Q: What does HSE06 give for Si at the P position (Si_{P}) (site 1 of 2) in a sheet of AgP2BiS6 (site fraction 1/6) (remark: doubtful)?
A: The electron affinity (EA) is 6.42 eV.

Q: What does PW91 give for a two-dimensional (2D) nanosheet of PtSe2 (remark: doubtful: the k-points may have missed a band edge, or a crossing of bands)?
A: The electron affinity (EA) is 4.37 eV.

Task: estimate the r2SCAN result for a slab model of the (110) surface of HfCd (film thickness ~9 Å, {100}-oriented with respect to the parent cubic axes, Tl in place of the outermost Cd).
Answer: near-Fermi-level density of states (DOS, window half-width ≈ 0.2 eV) 0.868 states/eV per atom

Task: estimate the PBE+D3(BJ) result for the (111) surface of diamond-cubic Ge (H-capped slab of thickness 6.6 Å).
Answer: electron affinity (EA) 3.92 eV

Q: What does PBE give for ScInO3 (space group R3c, #161)?
A: The ⟨ε∞⟩ is 4.806, the direction-averaged n(0) is 2.192 and the birefringence (ne − no) is -0.071.

Task: estimate the PBEsol+D3(BJ) result for Al3In2As3Sb2 (space group Cm, #8).
Answer: direction-averaged hole mass mh (harmonic mean) 0.136 m_0 and excess enthalpy over a mechanical mixture of Cm In5As3Sb2 and Cm Al5As3Sb2 11.31 meV/atom

Task: estimate the r2SCAN result for a neutral interstitial O atom (O_{i}) in NbMoAl6 (space group P4/mmm, #123) (32-atom supercell) (remark: doubtful).
Answer: near-Fermi-level density of states (DOS, window half-width ≈ 0.4 eV) 0.335 states/eV per atom

Q: What does PBE give for a neutral Pd antisite on the Bi site (Pd_{Bi}) in BiPd (space group P6_3/mmc, #194) (palladium-rich, 32 atoms/cell) (remark: doubtful: it includes the strain energy of another functional's geometry)?
A: The formation enthalpy is 0.30 eV.

Q: What does GFN1-xTB (tight binding) give for a neutral Si interstitial in GeSi3 (space group Pmm2) (under +1% of biaxial strain in the (100) plane ({110} on the underlying cubic axes), 32-atom cell)?
A: The computed energy gap between occupied and unoccupied states is 0.000 eV.

Q: What does HSE06@PBE give for YBiCl6 (space group P4/mmm, #123)?
A: The computed VBM–CBM gap is 3.28 eV.

Task: estimate the LDA result for the (100) surface of alpha-KHF2 (11.2 Å thin film).
Answer: VBM depth below vacuum 8.55 eV

Q: What does PBEsol give for MgZnSiGeO6 (space group R3, #146)?
A: The direction-averaged hole mass mh (harmonic mean) is 2.620 m_0.

Task: estimate the r2SCAN result for the (110) surface of V2MnFe (space group P4/mmm, #123) (8.0 Å thin film) (remark: doubtful).
Answer: near-Fermi-level density of states (DOS, window half-width ≈ 0.2 eV) 0.856 states/eV per atom

Q: What does HSE06+D3(BJ) give for Au at the Cd position (Au_{Cd}) (site 4 of 4) in ordered CdS0.75Se0.25 (space group P3m1, #156) (with 25% gold) (remark: doubtful)?
A: The total magnetization of the cell is 0.125 μ_B and the largest local spin magnetic moment μ_spin is 0.051 μ_B.

Q: What does r²SCAN0 give for Sb substituting for Ti (site 2 of 2) in TiSiO4 (space group P2) (1 in 6) (remark: doubtful)?
A: The computed largest gap near EF is 3.009 eV.

Q: What does rigid-ion Morse (force field) give for the (11-20) surface of geikielite (MgTiO3) (space group R-3, #148) (10.1 Å thin film)?
A: The surface energy γ is 1.77 J/m^2.

Q: What does PBEsol give for PdNiGe2 (space group Pmn21) (remark: without LO-TO splitting)?
A: The highest optical phonon frequency at Γ is 275 cm⁻¹.

Task: estimate the r2SCAN result for the (010) surface of ordered InSb0.5As0.5 (space group Cm, #8) (6.7 Å thin film) (remark: doubtful: it includes the strain energy of another functional's geometry).
Answer: surface energy γ 0.52 J/m^2

Q: What does PBEsol give for a neutral P antisite on the Au site (P_{Au}) (3-fold site) in Au2PbP2 (space group Cmcm, #63) (30-atom supercell)?
A: The near-Fermi-level density of states (DOS, window half-width ≈ 0.4 eV) is 0.316 states/eV per atom.

Q: What does r2SCAN give for a neutral missing Si atom (v_{Si}) (site 3 of 4) in Si8CGe7 (space group P1, #1) (32-atom supercell)?
A: The greatest distance moved by any host atom is 0.479 Å.

Task: estimate the PBEsol result for a neutral missing Ge atom (v_{Ge}) (site 4 of 5) in ordered Sn0.1Si0.4Ge0.5 (space group R3m, #160) (30-atom supercell).
Answer: average outward breathing displacement of the defect's nearest neighbours -0.610 Å and greatest distance moved by any host atom 2.072 Å

Q: What does HSE06@PBE give for a neutral Al antisite on the Ga site (Al_{Ga}) in GaAl5N6 (space group P3m1, #156) (48-atom supercell)?
A: The computed largest gap near EF is 4.313 eV and the computed energy gap between occupied and unoccupied states is 4.313 eV.

Task: estimate the HSE06 result for the (100) surface of SrCaTi2O6 (space group I-42m, #121) (10.8 Å thin film).
Answer: electron affinity (EA) 3.13 eV

Task: estimate the GFN1-xTB (tight binding) result for Sb at the Nb position (Sb_{Nb}) in NbWS2Se2 (space group P3m1, #156) (site fraction 1/4).
Answer: near-Fermi-level density of states (DOS, window half-width ≈ 0.4 eV) 0.418 states/eV per atom

Q: What does PBE0@PBE give for the (11-20) surface of α-LiAlO2 (space group R-3m) (7.0 Å film)?
A: The VBM depth below vacuum is 7.35 eV.

Q: What does optB88-vdW give for Sb at the S position (Sb_{S}) (site 3 of 6) in TaWS3Se (space group P3m1, #156) (with 5.56% antimony)?
A: The near-Fermi-level density of states (DOS, window half-width ≈ 0.4 eV) is 0.359 states/eV per atom.

Q: What does LDA give for Ni at the Co position (Ni_{Co}) (6-fold site) in Co9S8 (space group I4/mmm, #139) (site fraction 1/18) (remark: doubtful: it includes the strain energy of another functional's geometry)?
A: The substitution energy is 0.55 eV.

Q: What does r2SCAN give for W at the Ti position (W_{Ti}) (3-fold site) in ordered TiTe0.25S0.75 (space group P-6m2, #187) (with 25% tungsten)?
A: The a-axis lattice constant is 3.329 Å, the lattice parameter c is 13.43 Å, the average nearest-neighbor distance at the 3-coordinate dopant site is 2.452 Å and the lattice volume change on a per-atom basis is -1.449 %.

Q: What does PET-OMat-S (machine-learned potential) give for TiPdSi2 (space group P2_1/m, #11)?
A: The volume is 15.2 Å^3/atom.

Task: estimate the PBE result for a neutral In antisite on the Ga site (In_{Ga}) (4-fold site) in InGa2AlO6 (space group Cm, #8) (30-atom supercell).
Answer: average outward breathing displacement of the defect's nearest neighbours 0.161 Å and greatest distance moved by any host atom 0.198 Å

Task: estimate the r2SCAN result for the (100) surface of Mg2SnO4 (space group Pbam, #55) (7.8 Å thin film).
Answer: VBM depth below vacuum 6.82 eV

Task: estimate the LDA result for Rb2CaH4 (space group I4/mmm) (remark: doubtful: it includes the strain energy of another functional's geometry).
Answer: formation energy per atom -0.46 eV/atom